antipolar orthorhombic (Pbca) ZrO₂ doped with 3.12 cat.% Sr, charge-compensated by oxygen vacancies on 1.56% of the O sites (-2% biaxial strain relative to the polar phase's (001) plane, lowest-energy orientation for this phase, one Zr₃₁SrO₆₃ SQS cell) was studied in r2SCAN+rVV10, where its CN_eff(Sr) equals 6.3, its mean Sr bond length equals 2.456 Å, its CN_eff(Zr) equals 6.7, its mean Zr bond length equals 2.145 Å, its CN_eff(O) equals 3.4 and its mean O bond length equals 2.145 Å. Within r2SCAN+rVV10, polar o-HfO₂ with 3.12% of the cations replaced by Sr and 1.56% of the O sites left vacant as compensation ((111) film, -2% epitaxial strain, one Hf₃₁SrO₆₃ SQS supercell) is found to have a CN_eff(Sr) of 6.2, a mean Sr bond length of 2.420 Å, a CN_eff(Hf) of 6.7, a mean Hf bond length of 2.114 Å, a CN_eff(O) of 3.4 and a mean O bond length of 2.115 Å.